Calculated properties

Q: What does TASK give for an N vacancy–O complex in the interface region of SiO₂ on Si₃N₄ (0.7 Å into the a-Si₃N₄ from interface 1) (remark: one site in one model; a metastable level in HSE06; the same calculation in HSE06 missed its lab check)?
A: The (+1/0) charge transition level above the VBM of amorphous Si₃N₄ is 2.79 eV and the (0/-1) charge transition level above the VBM of amorphous Si₃N₄ is 2.94 eV.